Calculated properties

## palladium(II) fluoride (111) (Pa-3)
r²SCAN results
specific surface energy: 0.76 J/m²

## NaCl-type magnesium telluride, temperature: 600, bands: hse06, carriers: electrons, doping: 19
strained cells' stresses (r²SCAN+rVV10) results
P-wave modulus M as provided to AMSET: 99 GPa

## Cl8HfZr (I-4m2)
r²SCAN+rVV10 results
density: 4.12 g/cm^3
formation energy ΔE_cp relative to the most competing phases: 84 meV atom⁻¹
E_coh: 4.40 eV/atom

## AlF6LiNa2 (R-3)
a learned potential, harmonic, on a structure that the potential relaxed and DFT didn't results
wavenumber of the lowest-lying q = 0 optical phonon computed with an ML potential (negative for an unstable mode): -28 cm-1
ML-potential frequency of the top Gamma-point phonon excluding the LO shift: 616 cm-1
MLIP-predicted frequency of the softest cell-doubling mode (negative for an unstable mode): 32 cm-1
most negative phonon frequency (MLIP, 0 if no imaginary modes): -28 cm-1
maximum phonon frequency (machine-learning potential): 708 cm-1

## Sc2SnSe4 (Pnma)
r²SCAN+rVV10 results
shear modulus μ: 30 GPa
Young's modulus of elasticity: 75 GPa

## O4SiV2 (Fd-3m)
r²SCAN+U results
shear modulus μ: 109 GPa
Young's modulus of elasticity: 277 GPa

## O8Se2TeTi (C2/c)
HSE06, on the structure from r²SCAN+rVV10, of the electrons alone, at long wavelengths results
optical birefringence from the HSE06 hybrid functional: 0.072
index of refraction calculated with HSE06: 2.046

## CaO12Ta2Ti2Zn2 (R-3)
HSE06 results
remark: without LO-TO splitting
highest Γ-point phonon frequency: 777 cm-1

## N5Th4Y (10-14) (R-3m)
r²SCAN results
specific surface energy: 1.45 J/m²

## Ba15O14 (P-3m1)
optB86b-vdW results
volume: 22.1 Å^3/atom

## tetrapalladium sulfide (P-42_1c)
anisotropic Eliashberg theory in r²SCAN results
anisotropic Eliashberg T_c (r2SCAN, with any spin-orbit correction): 0.1 K

## AsInS3 (Cmc2_1)
DD-r²SCANH with spin-orbit coupling results
DD-r2SCANH minimum direct gap minus fundamental gap: 0.53 eV

## Y2NiB10 (Pbam)
r²SCAN results
total magnetic moment per atom: 0.00 μB/atom

## CaCu2Ga (Pna21)
phonons alone in r²SCAN, at 300 K results
electron λ_mfp (300 K, r2SCAN, any SOC correction applied): 11.0 nm
ρ_ph(300 K): 23.33 micro-ohm cm

## chalcopyrite copper aluminum sulfide
DD-r²SCANH with spin-orbit coupling results
DD-r2SCANH minimum direct gap minus fundamental gap: 0.00 eV

## Si29C31 (Cm)
r²SCAN results
high-frequency dielectric constant ε_∞: 6.67
lowest optical phonon frequency at Γ: 148 cm-1
highest Γ-point phonon frequency including LO–TO splitting: 982 cm-1
average polar-mode frequency ⟨ω⟩: 807 cm-1

## Mg3O16Ti9 (Pm)
r²SCAN results
calculated energy gap: 0.05 eV

## BiDyO4 (I4_1/a)
HSE06 results
remark: 4f moments left out
total magnetic moment per atom: 0.00 μB/atom

## selenium(IV) oxide (Ama2)
r²SCAN+rVV10 results
total magnetic moment per atom: 0.00 μB/atom

## Pb5Te4I (I4/m), (101) surface
r²SCAN results
specific surface energy: 0.13 J/m²

## Bi2O7Y2 (P2_1)
r²SCAN results
lattice thermal conductivity κ_a at 300 K from r2SCAN BTE calculations: 1.02 W/mK
r2SCAN lattice thermal conductivity κ_L in the b direction at 300 K from the phonon Boltzmann equation: 1.15 W/mK
lattice thermal conductivity along the c axis at 300 K (BTE, r2SCAN): 0.95 W/mK
MFP below which phonons contribute 50% of κ_lat at 300 K (r²SCAN, BTE): 8.3 nm
isotropic average of the lattice thermal conductivity tensor at 300 K without isotopic disorder (phonon Boltzmann equation, r2SCAN meta-GGA): 1.04 W/mK
fractional four-phonon contribution to the inverse lifetime of heat-carrying phonons at 300 K from Boltzmann transport theory at the r2SCAN level: 18.9 %

## Ag3CdIn4 (R-3m)
r²SCAN+rVV10 results
net transport spin polarization along the majority-spin direction: 0.00 %
RMS Fermi velocity v_F,rms: 13.45 10⁵ m/s
ω_p,min over all directions: 6.94 eV
resistivity–MFP product: 9.4 10⁻¹⁶ Ω m²
ρλ figure of merit along the optimum axis: 8.2 10⁻¹⁶ Ω m²
ρ_0λ along the worst transport axis: 13.5 10⁻¹⁶ Ω m²

## HgKSbTe3 (P2_1/c)
r²SCAN results
volume: 36.0 Å^3/atom

## Co2Fe3Se13 (C2/c)
r²SCAN results
enthalpy of formation: -0.23 eV/atom

## BaCa8Pd (P-31m)
r²SCAN results
volume: 41.5 Å^3/atom

## boric oxide (110) (I2_13), differently terminated
r²SCAN results
remark: may be polar
specific surface energy: 0.46 J/m²
experiment: B2O3 (phase not stated): mean surface energy = 0.096 J/m² (solid)

## CuGaPd2Zn2 (Pmc2_1)
r²SCAN, for the best-conducting or the mean polarisation results
remark: above a zero of ε1 at 3.74 eV that is too damped to count
energy of the first plasmon for the polarisation of highest conductivity or averaged over polarisations: 13.87 eV

## Li2GaGeO3N (Pmn21)
G0W0@r²SCAN results
electron energy at the onset of rapid impact ionization from G0W0: 11.7 eV
one-shot GW band gap adopted for the impact-ionization rate calculation: 4.24 eV
onset energy of fast impact ionization for holes (G0W0): 13.0 eV
hot-electron lifetime 15 eV above the conduction band edge (G0W0): 3.13 fs

## S5V3 (C2/m)
r²SCAN results
incompressibility: 41 GPa

## Gd3Y13O24 (P1), (1-31) surface
r²SCAN results
specific surface energy: 1.07 J/m²

## Cs6Cu2Si2PoTe7 (P21)
HSE06 results
calculated E_g^dir: 2.14 eV
density: 4.61 g/cm^3
formation energy ΔE_cp relative to the most competing phases: 29 meV atom⁻¹

## MgHfSb2O8 (Cmmm), (100) surface
r²SCAN results
valence band maximum below the vacuum level: 7.74 eV